C substituting for Si at the coincidence interface of C54 TiSi2(001) with Ru(0001), one solute atom per 0.79 nm², matched at 1:3 surface cells, rotated by 29.9°, Ru strained by 2% and 1.4%, with a the shortest axis and c the longest | PBEsol (remark: not checked against measurements; an idealized interface, with no sites tried inside the Ru; the solute relaxes over 1 Å off that site) | segregation energy from its most stable form, off the lattice sites beside an empty Si site, in bulk TiSi2 (negative if bound) (most stable site) -0.60 eV
C on the Si site at the (113) twin boundary in C54 TiSi2, boundary solute density of one atom per 0.72 nm², a, b and c assigned from shortest to longest axis | RPBE (remark: not checked against measurements; the solute relaxes over 1 Å off that site) | segregation energy from its most stable form, off the lattice sites beside an empty Si site, in bulk TiSi2 (negative if bound) (most stable site) -1.64 eV